orthorhombic potassium chloride KCl3 (#60)
functional: r²SCAN+rVV10
net magnetic moment μ: 0.00 μ_B/atom

tetragonal thallium copper selenide Tl2Cu9Se6 (#123)
functional: r²SCAN+rVV10
net magnetic moment μ: 0.00 μ_B/atom

tetragonal Pt2GdB2C (#139)
functional: r2SCAN
net magnetic moment μ: 0.00 μ_B/atom

trigonal barium calcium hydride Ba2CaH6 (#164)
functional: r2SCAN
net magnetic moment μ: 0.00 μ_B/atom

CePa2 (P6/mmm)
functional: PBE
net magnetic moment μ: 0.00 μ_B/atom

tetragonal actinium beryllium silicide AcBeSi (#109)
functional: r2SCAN
net magnetic moment μ: 0.24 μ_B/atom

hexagonal thorium nickel hydride ThNi2H2 (#191)
functional: r²SCAN+rVV10
net magnetic moment μ: 0.00 μ_B/atom

antiperovskite Ca3PbO (Pm-3m)
functional: PBEsol
net magnetic moment μ: 0.00 μ_B/atom

tetragonal Co2LaGeSi (#107)
functional: r2SCAN
net magnetic moment μ: 0.00 μ_B/atom

Mg3BN3 (P63/mmc)
functional: r²SCAN+rVV10
net magnetic moment μ: 0.00 μ_B/atom

monoclinic TiCu2GeS4 (#8)
functional: r2SCAN
net magnetic moment μ: 0.00 μ_B/atom

tetragonal cesium zinc oxide Cs2ZnO2 (#139)
functional: r2SCAN
net magnetic moment μ: 0.00 μ_B/atom